Calculated properties

According to binary-encounter-Bethe (BEB) theory on G0W0 levels//ωB97X-D3(BJ), gaseous Ru(chd)(CO)2 (name: dicarbonyl(1,3-cyclohexadiene)ruthenium) (remark: not checked against measurements) has an electron-impact ionization rate coefficient (Maxwellian electrons, kT = 2 eV) of 1.2e-15 m³/s, an electron-impact ionization rate coefficient (Maxwellian electrons, kT = 3 eV) of 7.9e-15 m³/s, an electron-impact ionization rate coefficient (Maxwellian electrons, kT = 5 eV) of 4.3e-14 m³/s and an electron-impact ionization rate coefficient (Maxwellian electrons, kT = 10 eV) of 2e-13 m³/s. At the binary-encounter-Bethe (BEB) theory on G0W0 levels//ωB97X-D3(BJ) level, gaseous Ge(NMe2)2 (name: bis(dimethylamido)germanium) (remark: not checked against measurements) shows an electron-impact ionization rate coefficient (Maxwellian electrons, kT = 2 eV) of 9.7e-16 m³/s, an electron-impact ionization rate coefficient (Maxwellian electrons, kT = 3 eV) of 6.1e-15 m³/s, an electron-impact ionization rate coefficient (Maxwellian electrons, kT = 5 eV) of 3.4e-14 m³/s and an electron-impact ionization rate coefficient (Maxwellian electrons, kT = 10 eV) of 1.6e-13 m³/s.